First-principles data

We ran ωB97M-V//ωB97X-D3(BJ) on the breakup of the free negative ion PtBr2⁻ into PtBr and Br⁻ fragments (remark: not checked against measurements) and found that its dissociation energy (T = 0 K) is 3.20 eV. We ran PBEsol on r2SCAN geometries on Ag substituting for Zn at a prismatic stacking fault (PSF) on (11-20) in zinc oxide [P6_3mc, no. 186] (1/2[1-101] shift, net charge -1 in units of the elementary charge) (remark: not checked against measurements) and found that its ΔE_seg (site adjacent to the fault plane, nearest position, negative = segregation favored) is -0.323 eV.